Computed values

Compound & Symmetry & Case & Method & Remark & Result \\
\hline
lithium calcium silicate & I-42m & - & r2SCAN & - & optical dielectric constant 2.90; lowest optical phonon frequency ω$_{opt}$(Γ) 192 cm^-1; highest zone-centre vibrational frequency including the LO shift 1002 cm^-1; mean polar phonon frequency 251 cm^-1 \\
ScCrSbO$_{6}$ & Cc & - & r2SCAN+U & - & compression modulus 177 GPa \\
Cs3NaS2 & P21/m & temperature: 300 & r2SCAN+rVV10 & - & κ$_{L}$ along the highest-κ direction at room temperature (r2SCAN, BTE) 0.89 W m-1 K-1; r2SCAN-BTE orientationally averaged lattice thermal conductivity at room temperature in the isotopically pure limit 0.74 W m-1 K-1; proportion of heat-carrying phonon scattering due to four-phonon interactions in an r2SCAN BTE calculation at room temperature 15.9 %; mean free path above which phonons carry half of the heat at room temperature (Boltzmann transport, r²SCAN) 11.3 nm; phononic thermal conductivity κ$_{ph}$ parallel to the crystallographic a axis at room temperature from the BTE at the r2SCAN level 0.67 W m-1 K-1; lattice thermal cond. κ$_{latt}$ ∥ b (T = 300 K, r2SCAN, Boltzmann eq.) 0.89 W m-1 K-1 \\
Ca$_{3}$MoO$_{6}$ & R-3 & - & r2SCAN & - & ε(0) 15.7 \\
B6As & R-3m & - & r2SCAN+rVV10 & - & calculated Kane energy parameter of the lowest vertical band-to-band transition 0.00 eV \\
NiV2O4(SeO3)2 & P-1 & - & r2SCAN+DMFT at 600 K with no U on the anions, paramagnetic, at long wavelengths & - & long-wavelength refractive index from DMFT 2.36 \\
Ni9O10 & P-1 & - & r2SCAN & - & maximum on-site magnetic moment 1.58 Bohr magnetons; magnetization 0.00 T; lowest energy among non-FM spin configurations, referenced to FM -120 meV per magnetic atom \\
defect chalcopyrite HgIn$_{2}$Te$_{4}$ & - & - & r2SCAN's bands fitted to HSE06's (with spin-orbit coupling) & - & electronic band gap used (HSE06 hybrid functional, spin-orbit effects included) 1.03 eV \\
BaCo$_{2}$Ge$_{2}$ & I4/mmm & - & r2SCAN & - & v$_{F}$ (rms) 3.91 10⁵ m/s; ω$_{p}$ (E ∥ a) 2.01 eV; plasma frequency along the b axis 2.01 eV; plasma frequency for light polarized along c 3.01 eV \\
CaPtF6 & R-3 & - & r2SCAN+rVV10 & - & net spin moment 0.00 μB per atom \\
Sr$_{3}$AlAs$_{3}$ & Cmce & - & HSE06 & - & maximum directional lattice thermal conductivity κ$_{lat}$ at room temperature (BTE with HSE06 force constants) 1.87 W m-1 K-1 \\
chalcopyrite silver indium sulfide & - & - & ensemble Monte Carlo (on r2SCAN's valleys corrected by HSE06) & - & electron peak velocity v$_{peak}$ 2.04 10⁷ cm/s; field E at which electron v$_{d}$ reaches 90% of v$_{max}$ 30 kV/cm; electron drift mobility in the field direction from Monte Carlo simulation 860 cm² V⁻¹ s⁻¹; average electron velocity over the first 50 nm at 100 kV/cm 3.04 10⁷ cm/s \\
La$_{2}$CuGa & Pmmn & - & r2SCAN & - & modulus of rigidity (G) 17 GPa; Young's modulus of elasticity 45 GPa \\
wolframite-type NiMoO4 & P2/c & - & Boltzmann equation in r2SCAN+U & - & off-diagonal share of the phonon thermal conductivity at room temperature in an r2SCAN+U BTE calculation 4.40 %; average frequency-normalised phonon broadening at room temperature at the r2SCAN+U level 1.9 % \\
ordered W$_{0.75}$Mo$_{0.25}$ & Fm-3m & - & r2SCAN & - & volume 15.8 A^3/atom \\
In$_{2}$Ga$_{3}$As$_{3}$S$_{3}$ & Pmm2 & - & DD-RSH-CAM with spin-orbit coupling & - & calculated E$_{g}$ 1.88 eV \\
LiGdUF$_{8}$ & I-4 & - & r2SCAN+U & - & formation enthalpy -3.97 eV/atom \\
HfZr5N5 & C2/m & (101) surface & r2SCAN & - & E$_{surf}$ 1.65 J/m^2 \\
GaSn2Bi & I-42d & - & r2SCAN+rVV10, for the best-conducting or the mean polarisation & above a zero of ε1 at 0.27 eV that is too damped to count & lowest plasmon resonance energy (max-conductivity or avg. polarization) 12.93 eV \\
Ag$_{2}$BeGeS$_{4}$ & I-4 & (103)-oriented surface & r2SCAN & - & E$_{surf}$ 0.55 J/m^2 \\
Y$_{4}$PtTe & Pnma & (100)-oriented surface & r2SCAN & - & E$_{surf}$ 0.88 J/m^2 \\
Mn$_{3}$FeGe$_{2}$ & Ibam & (011)-oriented surface & r2SCAN+rVV10 & - & vacuum work function 4.53 eV \\
Zn$_{3}$Al$_{2}$S$_{6}$ & Cm & - & r2SCAN & - & volume 20.6 A^3/atom \\
Sr$_{3}$Ga$_{2}$As$_{4}$ & C2/c & temperature: 600, carriers: holes, doping: 19 & strained cells' stresses (r2SCAN+rVV10) & - & longitudinal elastic constant supplied to AMSET 88 GPa \\
K$_{4}$Bi$_{2}$O$_{5}$ & P-1 & - & HSE06, with r2SCAN's spin-orbit correction & - & calculated band gap energy E$_{g}$ of the photodiode material 3.70 eV \\
Ni6Zn5Al & P2/m & (12-2) surface, no spin & r2SCAN & - & vacuum work function 4.61 eV \\
InGeSe & R-3m & carriers: electrons & HSE06 with spin-orbit coupling where it matters, over all directions & - & effective mass of electrons 0.08 m_e \\
Sc$_{2}$GaP & Cmcm & (131)-oriented surface & r2SCAN & - & E$_{surf}$ 1.25 J/m^2 \\
barium yttrium oxide & Pnma & - & PBE0 & - & formation enthalpy -3.43 eV/atom \\
KBaSb & P-62m & - & HSE06 & - & calculated smallest direct gap 1.21 eV \\
inverse spinel magnesium orthostannate & Imma & - & fully quasi-harmonic phonons in HSE06 (with r2SCAN's k-mesh correction) & - & mean linear thermal expansivity at room temperature from fully quasi-harmonic HSE06 phonons 7.2 ppm/K \\
ZnNi$_{2}$O$_{3}$(O$_{2}$) & C2/m & - & r2SCAN & - & spectrally averaged (400–700 nm) volume-normalised absorption of a small nanosphere in water 15.9 μm² per μm³ \\